Simulation summary

antipolar Pbca ZrO2 co-doped with 12.5% Al and 6.25% Ti on the cation sublattice and charge-compensated by 3.12% vacancies on the O sublattice, fully relaxed, single Zr26Al4Ti2O62 SQS / HSE06 on r2SCAN+rVV10 geometries (remark: not checked against measurements) / energy above the polar orthorhombic phase (Pca2_1) 29.6 meV per formula unit
t-ZrO2 (space group P42/nmc) co-doped with 6.25% Al and 3.12% Ge on cation sites plus 1.56% compensating V_O per O site, fully relaxed, single Zr29Al2GeO63 SQS / LDA (remark: the same calculation in r2SCAN+rVV10 missed its lab check; the polar phase is strongly distorted) / energy above the polar orthorhombic phase (Pca2_1) -31.1 meV per formula unit
tetragonal (P42/nmc) HfO2 with Pb on 3.12% of the cation sites and compensating vacancies on 1.56% of the O sites, stress-free, one quasi-random Hf31PbO63 cell / GGA-PBEsol (remark: the same calculation in r2SCAN+rVV10 missed its lab check; the tetragonal cell is distorted, and is tetragonal only on average) / energy above the polar orthorhombic phase (Pca2_1) 52.7 meV per formula unit
monoclinic Hf0.75Zr0.25O2 (P21/c), fully relaxed, single Hf24Zr8O64 SQS / r2SCAN+rVV10 (remark: not checked against measurements) / energy above the polar orthorhombic phase (Pca2_1) -41.5 meV per formula unit
antipolar Pbca Hf0.5Zr0.5O2 co-doped with 12.5% Al and 6.25% Si on the cation sublattice and charge-compensated by 3.12% vacancies on the O sublattice, fully relaxed, single Hf13Zr13Al4Si2O62 SQS / GGA-PBEsol (remark: not checked against measurements; the polar phase is strongly distorted) / energy above the polar orthorhombic phase (Pca2_1) -16.9 meV per formula unit
(La, Ta):Hf0.5Zr0.5O2, antipolar orthorhombic Pbca, La/(all cations) = 6.25%, Ta/(all cations) = 6.25%, fully relaxed, single Hf14Zr14La2Ta2O64 SQS / r2SCAN+rVV10 (remark: not checked against measurements) / energy above the polar orthorhombic phase (Pca2_1) -16.8 meV per formula unit
HfO2:Sc,F (antipolar Pbca, Sc = 12.5% of cations, F = 6.25% of anions), fully relaxed, single Hf28Sc4O60F4 SQS / r²SCAN (remark: not checked against measurements) / energy above the polar orthorhombic phase (Pca2_1) -12.1 meV per formula unit
tetragonal (P42/nmc) ZrO2 with La on 12.5% of the cation sites and compensating vacancies on 3.12% of the O sites, stress-free, one quasi-random Zr28La4O62 cell / HSE06 on r2SCAN+rVV10 geometries (remark: the same calculation in r2SCAN+rVV10 missed its lab check; the polar phase is strongly distorted) / energy above the polar orthorhombic phase (Pca2_1) -24.3 meV per formula unit
antipolar orthorhombic (Pbca) Hf0.5Zr0.5O2 with Gd on 12.5% of the cation sites, Ge on 6.25% of the cation sites and compensating vacancies on 3.12% of the O sites, stress-free, one quasi-random Hf13Zr13Gd4Ge2O62 cell / GGA-PBEsol (remark: not checked against measurements) / energy above the polar orthorhombic phase (Pca2_1) 6.0 meV per formula unit
Ti-doped antipolar orthorhombic Pbca HfO2 with 12.5% of the cation sites occupied by Ti, fully relaxed, single Hf28Ti4O64 SQS / HSE06 on r2SCAN+rVV10 geometries (remark: not checked against measurements) / energy above the polar orthorhombic phase (Pca2_1) -6.2 meV per formula unit
ZrO2 with the monoclinic P21/c structure and 25% cationic substitution by Ti, fully relaxed, single Zr24Ti8O64 SQS / GGA-PBEsol (remark: not checked against measurements) / energy above the polar orthorhombic phase (Pca2_1) -70.7 meV per formula unit
tetragonal (P42/nmc) phase of Hf0.5Zr0.5O2 doped with Er on 18.8% of cation sites, with 4.69% of the O sites vacant for charge compensation, fully relaxed, single Hf13Zr13Er6O61 SQS / HSE06 on r2SCAN+rVV10 geometries (remark: the same calculation in r2SCAN+rVV10 missed its lab check; the polar phase is strongly distorted; a more distorted form of the stress-free polar phase is lower; the tetragonal cell is distorted, and is tetragonal only on average; nearer to cubic than to tetragonal) / energy above the polar orthorhombic phase (Pca2_1) -66.9 meV per formula unit
tetragonal (P42/nmc) phase of ZrO2 doped with Lu on 6.25% of cation sites, with 1.56% of the O sites vacant for charge compensation, fully relaxed, single Zr30Lu2O63 SQS / r²SCAN (remark: the same calculation in r2SCAN+rVV10 missed its lab check) / energy above the polar orthorhombic phase (Pca2_1) 8.5 meV per formula unit
P21/c ZrO2 co-doped with 3.12% Y and 3.12% Sc on the cation sublattice, charge-compensated by vacancies on 1.56% of O sites, fully relaxed, single Zr30YScO63 SQS / HSE06 on r2SCAN+rVV10 geometries (remark: not checked against measurements) / energy above the polar orthorhombic phase (Pca2_1) -58.4 meV per formula unit
Mn-doped m-ZrO2 (P21/c), 6.25 cat% Mn, with 3.12% compensating O vacancies, fully relaxed, single Zr30Mn2O62 SQS / LDA (remark: not checked against measurements) / energy above the polar orthorhombic phase (Pca2_1) -38.8 meV per formula unit
ZrO2:Y (monoclinic P21/c, Y = 6.25% of cations, compensating V_O = 1.56% of O sites, adjacent cation planes ⊥ polar-phase b filled sequentially with Y), Zr30Y2O63 cell at its equilibrium lattice parameters / HSE06 on r2SCAN+rVV10 geometries (remark: not checked against measurements) / energy above the polar orthorhombic phase (Pca2_1) -55.5 meV per formula unit